Simulation summary

an O vacancy with added N near the interface of amorphous HfO2 on amorphous In2O3, 2.4 Å into the amorphous In2O3 from interface 1 by r2SCAN meta-GGA (remark: one site in one model; a metastable level in HSE06; the glass itself may hold the carrier; includes a wider rearrangement of the stack; the same calculation in HSE06 missed its lab check) => defect level (+3/+2) above E$_{V}$ of a-In$_{2}$O$_{3}$ 0.67 eV